Simulation summary

Q: What does r2SCAN+rVV10 give for amorphous As33S39Se28 (remark: a learned potential made the glass; this method failed its lab check; its conductivities tend to be low)?
A: The Allen-Feldman thermal conductivity (600 K) is 0.143 W/(m K).

Task: estimate the r2SCAN+rVV10 result for a-(Ga2O3)0.274(SnO2)0.51(ZnO)0.217 (remark: a learned potential made the glass; this method failed its lab check; its conductivities tend to be low).
Answer: Allen-Feldman thermal conductivity (100 K) 0.452 W/(m K), Allen-Feldman thermal conductivity (150 K) 0.601 W/(m K), Allen-Feldman thermal conductivity (200 K) 0.702 W/(m K), Allen-Feldman thermal conductivity (250 K) 0.772 W/(m K), Allen-Feldman thermal conductivity (400 K) 0.883 W/(m K) and Allen-Feldman thermal conductivity (500 K) 0.917 W/(m K)

Task: estimate the r2SCAN+rVV10 result for a-La2O3–Ga2O3 (60 mol% La2O3, 40 mol% Ga2O3) (remark: a learned potential made the glass; this method failed its lab check; its conductivities tend to be low).
Answer: Allen-Feldman thermal conductivity (600 K) 0.774 W/(m K)

Task: estimate the r2SCAN+rVV10 result for a-Ge11Sb10Te79 (at.%) (remark: a learned potential made the glass; this method failed its lab check; its conductivities tend to be low).
Answer: Allen-Feldman thermal conductivity (100 K) 0.131 W/(m K), Allen-Feldman thermal conductivity (150 K) 0.135 W/(m K), Allen-Feldman thermal conductivity (200 K) 0.137 W/(m K), Allen-Feldman thermal conductivity (250 K) 0.137 W/(m K), Allen-Feldman thermal conductivity (400 K) 0.138 W/(m K) and Allen-Feldman thermal conductivity (500 K) 0.138 W/(m K)

Q: What does r2SCAN+rVV10 give for amorphous Zr69Hf24Al7 oxynitride with 50% N (remark: a learned potential made the glass; this method failed its lab check; its conductivities tend to be low)?
A: The Allen-Feldman thermal conductivity (100 K) is 0.428 W/(m K), the Allen-Feldman thermal conductivity (150 K) is 0.603 W/(m K), the Allen-Feldman thermal conductivity (200 K) is 0.733 W/(m K), the Allen-Feldman thermal conductivity (250 K) is 0.826 W/(m K), the Allen-Feldman thermal conductivity (400 K) is 0.976 W/(m K) and the Allen-Feldman thermal conductivity (500 K) is 1.02 W/(m K).

Q: What does r2SCAN+rVV10 give for a-Si64N36 (2.550 g/cm3) (remark: a learned potential made the glass; this method failed its lab check; its conductivities tend to be low)?
A: The Allen-Feldman thermal conductivity (100 K) is 0.434 W/(m K), the Allen-Feldman thermal conductivity (150 K) is 0.633 W/(m K), the Allen-Feldman thermal conductivity (200 K) is 0.765 W/(m K), the Allen-Feldman thermal conductivity (250 K) is 0.853 W/(m K), the Allen-Feldman thermal conductivity (400 K) is 0.985 W/(m K) and the Allen-Feldman thermal conductivity (500 K) is 1.02 W/(m K).

Task: estimate the r2SCAN+rVV10 result for a-N37.66Si36.36H25.97 (2.3 g/cm3) (remark: a learned potential made the glass; this method failed its lab check; its conductivities tend to be low).
Answer: Allen-Feldman thermal conductivity (600 K) 1.07 W/(m K)

Task: estimate the r2SCAN+rVV10 result for a-Al0.7Hf0.13Si0.09La0.08O1.45N0.11 (remark: a learned potential made the glass; this method failed its lab check; its conductivities tend to be low).
Answer: Allen-Feldman thermal conductivity (100 K) 0.402 W/(m K), Allen-Feldman thermal conductivity (150 K) 0.622 W/(m K), Allen-Feldman thermal conductivity (200 K) 0.794 W/(m K), Allen-Feldman thermal conductivity (250 K) 0.923 W/(m K), Allen-Feldman thermal conductivity (400 K) 1.14 W/(m K) and Allen-Feldman thermal conductivity (500 K) 1.21 W/(m K)

Q: What does r2SCAN+rVV10 give for amorphous Ge15S85 (remark: a learned potential made the glass; this method failed its lab check; its conductivities tend to be low)?
A: The Allen-Feldman thermal conductivity (600 K) is 0.165 W/(m K).

Q: What does r2SCAN+rVV10 give for amorphous Ta71Zr29 oxide (remark: a learned potential made the glass; this method failed its lab check; its conductivities tend to be low)?
A: The Allen-Feldman thermal conductivity (100 K) is 0.382 W/(m K), the Allen-Feldman thermal conductivity (150 K) is 0.519 W/(m K), the Allen-Feldman thermal conductivity (200 K) is 0.619 W/(m K), the Allen-Feldman thermal conductivity (250 K) is 0.692 W/(m K), the Allen-Feldman thermal conductivity (400 K) is 0.816 W/(m K) and the Allen-Feldman thermal conductivity (500 K) is 0.856 W/(m K).

Task: estimate the r2SCAN+rVV10 result for amorphous ZrTiO4 (remark: a learned potential made the glass; this method failed its lab check; its conductivities tend to be low).
Answer: Allen-Feldman thermal conductivity (600 K) 1.30 W/(m K)

Q: What does r2SCAN+rVV10 give for a-Ga14Te22Se64 (at.%) (remark: a learned potential made the glass; this method failed its lab check; its conductivities tend to be low)?
A: The Allen-Feldman thermal conductivity (600 K) is 0.149 W/(m K).

Q: What does r2SCAN+rVV10 give for a-Ga2O3–MgO (90.5 mol% Ga2O3, 9.5 mol% MgO) (remark: a learned potential made the glass; this method failed its lab check; its conductivities tend to be low)?
A: The Allen-Feldman thermal conductivity (600 K) is 1.03 W/(m K).

Task: estimate the r2SCAN+rVV10 result for amorphous Si95Ca5 oxynitride with 52% N (remark: a learned potential made the glass; this method failed its lab check; its conductivities tend to be low).
Answer: Allen-Feldman thermal conductivity (600 K) 1.45 W/(m K)

Task: estimate the r2SCAN+rVV10 result for amorphous Ge28As27Te26S19 (remark: a learned potential made the glass; this method failed its lab check; its conductivities tend to be low).
Answer: Allen-Feldman thermal conductivity (100 K) 0.136 W/(m K), Allen-Feldman thermal conductivity (150 K) 0.144 W/(m K), Allen-Feldman thermal conductivity (200 K) 0.148 W/(m K), Allen-Feldman thermal conductivity (250 K) 0.150 W/(m K), Allen-Feldman thermal conductivity (400 K) 0.152 W/(m K) and Allen-Feldman thermal conductivity (500 K) 0.152 W/(m K)

Task: estimate the r2SCAN+rVV10 result for amorphous Al53Ge36Sr11 oxide (remark: a learned potential made the glass; this method failed its lab check; its conductivities tend to be low).
Answer: Allen-Feldman thermal conductivity (100 K) 0.422 W/(m K), Allen-Feldman thermal conductivity (150 K) 0.592 W/(m K), Allen-Feldman thermal conductivity (200 K) 0.711 W/(m K), Allen-Feldman thermal conductivity (250 K) 0.798 W/(m K), Allen-Feldman thermal conductivity (400 K) 0.942 W/(m K) and Allen-Feldman thermal conductivity (500 K) 0.989 W/(m K)